DFT results

ωB97M(2)//PBE0-D3(BJ) run on gas-phase reaction AlMe2(NSi2H6) → AlMe2 + NSi2H6, NSi2H6: disilylamido (remark: not checked against measurements) finished: bond dissociation enthalpy at 298 K = 491.9 kJ/mol
rev-vdW-DF2 run on the reaction SiHI* → SiH* + I* on Si-terminated C49-TiSi2(021) (axes a < c < b) (remark: this method missed its lab check) finished: activation barrier from the adsorbed reactant = 0.12 eV
r2SCAN meta-GGA run on C-alloyed polar Pca2₁ HfO₂ with C on 6.25% of cation sites, unstressed, one Hf₃₀C₂O₆₄ SQS, +P to −P along the lowest unconstrained path located, 32 f.u. switched (remark: not checked against measurements) finished: switching barrier = 37.6 meV per formula unit
r2SCAN meta-GGA run on SiGe (F-43m) with C replacing 0.926% of the Si atoms (2.2×10²⁰ cm⁻³), long-range-ordered alloy, regularly spaced neutral dopants, constrained to the pristine r2SCAN cell (remark: not checked against measurements) finished: mean linear lattice strain if the cell were freed = -0.156 %, linear lattice strain per dopant density = -7.21 Å³, theoretical change in the band gap from the dopants' lattice strain alone = -0.007 eV
detailed balance with unit sticking on optB88-vdW//rev-vdW-DF2 run on adsorbed TiBr₃ on the Al-terminated γ-TiAl(110) surface (remark: the same calculation in rev-vdW-DF2 missed its lab check on binding energies) finished: log10 of the desorption rate constant in s⁻¹ (200 °C) = -11.5, log10 of the desorption rate constant in s⁻¹ (300 °C) = -6.4, log10 of the desorption rate constant in s⁻¹ (400 °C) = -2.9
r2SCAN+rVV10 run on polar orthorhombic (Pca21) Hf0.5Zr0.5O2 with Gd on 6.25% of the cation sites, Ga on 6.25% of the cation sites and compensating vacancies on 3.12% of the O sites, stress-free, one quasi-random Hf14Zr14Gd2Ga2O62 cell, single domain, axis 1 the long one and 3 along the polarization as counted from fluorite (remark: not checked against measurements) finished: piezoelectric constant e33 = -1.55 C/m², piezoelectric constant e31 = -0.91 C/m², piezoelectric constant e32 = -1.41 C/m², piezoelectric constant e15 = 0.00 C/m², piezoelectric constant e24 = 0.68 C/m²
r2SCAN+rVV10 run on unpassivated, adsorbate-free Ge(001) surface, 2×1, reaction AsH2C(CH3)3(g) → AsHC(CH3)3* + H* (dissociative adsorption) at the two atoms of one dimer (bare Ge and bare Ge), 2.56 nm² supercell finished: As-Ge distance at the transition state (a bond that the reaction forms) = 2.45 Å, H-Ge distance at the transition state (a bond that the reaction forms) = 2.04 Å, As-H distance at the transition state (a bond that the reaction breaks) = 1.69 Å, lower bound on the transition state's imaginary frequency = 702 cm-1
DD-PBE0 run on N on O's site in amorphous InGaZnO4 of low density (4.75 g/cm³), at an O site originally bonded to Zn at 2.06 Å, In at 2.07 Å, In at 2.09 Å (remark: a learned potential made the glass; not checked against measurements, and a related check on crystals missed; a single hole may be bound too weakly; one site in one model) finished: effective correlation energy U = 0.58 eV